Computed values

crystal, space group, method, CBM effective mass [m_0]
monoclinic AgCoTeO₆, Cc, r²SCAN+U, 2.50
Rb2TcI4Br2, C2/m, r²SCAN+rVV10, 3.10
MgMnSb2S4Br2, C2/m, r²SCAN+rVV10, 0.56
orthorhombic Rb₅SbO₄Br₂, Amm2, r²SCAN+rVV10, 0.53
Ca2DyUO6, R3, r²SCAN+U, 6.70
Rb3Cd2CrCl9, C2/m, r²SCAN+U+rVV10, 0.85
monoclinic PtAuTeO₆, C2/c, r2SCAN, 1.70
monoclinic K₂Y₂ZrSe₆, C2/m, r²SCAN+rVV10, 0.74
trigonal CsBiHgCl₆, P312, r²SCAN+rVV10, 1.30
CaInF3, R3m, r2SCAN, 0.51
orthorhombic K₂TeSe₂, Cmc2₁, r²SCAN+rVV10, 0.46
monoclinic Li₂Ca₃MgSi₂N₆, C2/m, r2SCAN, 0.97
triclinic Co(C₄H₆N₈)(N₃)₂, P1̄, r²SCAN+rVV10, 38.00
rhombohedral CsCd(NO₂)₃, R3, r2SCAN, 20.00
orthorhombic LiP₅, Pna2₁, r2SCAN, 0.47
triclinic RuW₂Se₄, P1̄, r2SCAN, 1.10
rhombohedral Cs₂KAl₃F₁₂, R3̄m, r2SCAN, 0.50
orthorhombic KLiPuSe₃, Cmcm, r²SCAN+rVV10, 6.00
orthorhombic YInTe₂, Amm2, r²SCAN+rVV10, 0.08
monoclinic CH₄LiO₃P, P2₁/c, r²SCAN+rVV10, 0.63
trigonal KInSnCl₆, P312, r²SCAN+rVV10, 1.00
trigonal LiCrSnF₆, P312, r²SCAN+U, 1.90
monoclinic C₁₂H₂₂ClNO₄, P2₁, r²SCAN+rVV10, 36.00
BaHfH6, P2/c, r2SCAN, 1.00
Na2PSe2S, C2/m, r²SCAN+rVV10, 0.62
rhombohedral Li₆WO₆, R3̄, r2SCAN, 2.10
cubic Fr₂RbYbCl₆, Fm3̄m, r²SCAN+rVV10, 40.00
monoclinic InGa₃O₆, Cm, r2SCAN, 0.26
orthorhombic ZnScCrS₄, Imma, r2SCAN, 0.51
hexagonal Ba₅In₂Al₂IrO₁₃Cl, P6₃/mmc, r2SCAN, 7.60
monoclinic C₁₀H₁₀N₄O₆Zn, P2₁/c, r²SCAN+rVV10, 2.80
tetragonal Ba₄YCuW₂O₁₂, P4/mmm, r2SCAN, 0.71